crystal  symmetry  case  theory  remark  result
amorphous Ta$_2$O$_5$ with 4.7 OH groups/nm²  -  surface O atom (bonded to 2 Ta, and to Hf of the adsorbate; 1.9 Å below the adsorbate-free surface's top heavy atom) beside reacted Hf(NMe2)4 (turned into C8H26HfN4 (with H2 from the slab, on O)), coverage 0.79 per nm²  HSE06 ΔSCF on r2SCAN+rVV10 geometries  its lab check passed, but had no case like this; one small patch, and a learned potential made the glass; the surface is metastable, as it has a lower form; other products may be lower  E$_B$(O 1s) (adsorbate-free surface E$_{vac}$ = 0, calibrated to one experimental line) 535.30 eV; oxygen 1s core-electron binding energy shift (ΔCEBE) from the same level in the substrate -0.02 eV
ordered In$_{0.5}$Al$_{0.5}$P  No. 115  Zn$_{\mathrm{In}}$  r2SCAN with HSE06 band edges  this method missed its lab check  highest stable defect charge state 0.00 e; lowest stable net charge -1 e
gas-phase CH$_3$OH activation by Pt(CH$_3$)$_2$(CO) through oxidative addition to yield PtH(CH$_3$O)(CH$_3$)$_2$(CO)  -  -  PBE0-D3(BJ)//ωB97X-D3(BJ)  the same calculation in ωB97M-V missed its lab check on transition metals' reaction enthalpies; a species has a lower, rearranged form; the path may end in a higher isomer of the product  ΔH of reaction at 298 K 49.7 kJ/mol
reaction Cu(hfac)(cod)* → Cu(CF3C(O)CC(CF3)O)(cod)* + H* on Al-terminated θ-CuAl2(001) precovered with 3.8 C2H5 per nm²  -  1.83 nm² cell, cod: 1,5-cyclooctadiene, hfac: hexafluoroacetylacetonate  r2SCAN+rVV10//rev-vdW-DF2  the same calculation in rev-vdW-DF2 missed its lab check on clean surfaces' barriers; the surface itself rearranges; the layer rearranges into a higher form than its reference, and a lower one may exist; it binds differently on the clean surface  transition-state energy relative to that on the clean surface, both referenced to the gas phase 0.60 eV
Y-P co-doped m-HfO$_2$ (P21/c), 6.25 cat% Y and 6.25 cat% P  -  stress-free, one quasi-random Hf28Y2P2O64 cell  r2SCAN  not checked against measurements  total energy difference with respect to the polar Pca2_1 polymorph -60.1 meV per formula unit
amorphous In-Ga oxide (In:Ga = 1:1)  -  O atom (bonded to 1 In and 2 Ga; 2.91 Å from the defect) at an O vacancy holding two H (charge +2; as one H on metal and a hydroxyl; the missing O was bonded to 3 Ga; nearest metals Ga at 1.9 Å, Ga at 2.0 Å, Ga at 2.4 Å, In at 3.3 Å and Ga at 3.3 Å)  LAK on r2SCAN geometries  such values missed their lab check; a learned potential made the glass  C_Q(¹⁷O) 5.47 MHz
amorphous Ga-Zn oxide (Ga:Zn = 1:5)  -  O atom (bonded to 4 Zn; 3.78 Å from the defect) at an O vacancy holding one H (charge +1; as H on metal; the missing O was bonded to 5 Zn; nearest metals Zn at 2.1 Å, Zn at 2.1 Å, Zn at 2.4 Å, Zn at 2.4 Å and Zn at 2.8 Å)  HSE06 on r2SCAN geometries  such values missed their lab check; a learned potential made the glass  C_Q(¹⁷O) 3.34 MHz
the reaction AlH(CH3)2Cl* → Al(CH3)2Cl* + H* on Al/Cu-terminated η2-CuAl(001) (axes b < c < a)  -  -  RPBE//rev-vdW-DF2  this method puts whole depositions too far uphill  reaction energy with each species adsorbed separately 0.17 eV
TaN  Fm-3m  free-standing 1.91 nm thick (111) film, 15 atomic layers, both faces Ta-terminated, 300 K, current along [1-21]  RPBE on rescaled r2SCAN geometries  not checked against measurements  ballistic conductance divided by width (G$_b$/W) 22.7 G₀/nm; conductance per unit cross-section in the ballistic limit 0.916 ×10¹⁵ S/m²; ballistic conductance per unit area normalised by its bulk value 0.564; conductivity normalised by its bulk value at the same constant τ 0.384
ZrSi2  Cmcm  P trapped at a vacancy of Zr, P next to 2 Si and 5 Zr, one Si atom moved from its own site to a site of Zr  r2SCAN  not checked against measurements  binding energy of interstitial phosphorus to the vacancy excluding ZPE (positive for attraction) 2.41 eV; E$_{bind}$(P_i–vacancy) incl. ZPE (attraction positive) 2.40 eV
amorphous In-Ga-Zn oxide (In:Ga:Zn = 10:1:1)  -  In atom (with a share of the trapped electrons; neighbours O at 2.17, 2.21, 2.34, 2.51 and 2.58 Å; nearest metal In at 3.06 Å; 2.91 Å from the defect) at interstitial H (charge -1; as a hydroxyl; nearest metals In at 2.3 Å, Zn at 2.4 Å, In at 2.5 Å, In at 2.7 Å and In at 2.9 Å)  r2SCAN  not checked against measurements; a learned potential made the glass; it may ionize in a larger cell; metals trap two of the electrons, and in HSE06 such forms are almost never as stable as charge +1; includes a lasting rearrangement of the glass; without the cell's charged background, about 0.2 eV higher per unit of positive charge; with the core hole its sign may differ  initial-state In 1s core-level binding energy shift relative to the In average in the defect-free film 0.35 eV; initial-state In 1s core-level shift (CLS) from the same atom's binding energy in the pristine structure 0.17 eV
hydroxylated anatase TiO2(001), with 4.7 terminal OH per nm²  -  C atom (in C11H19O2Ti; bonded to 3 H and O) of the adsorbed product of the step O-Ti(C5Me5)(OMe)2* + H2O → O-Ti(C5Me5)(OH)(OMe)* + MeOH (earlier: Ti(C5Me5)(OMe)3 binds at O-H and loses OMe as MeOH), coverage 0.78 per nm²  r2SCAN ΔSCF on r2SCAN+rVV10 geometries  its lab check passed, but had no case like this; the real surface's full reconstruction is left out; the product may have lower forms  E$_B$(C 1s) (adsorbate-free surface E$_{vac}$ = 0, calibrated to one experimental line) 291.76 eV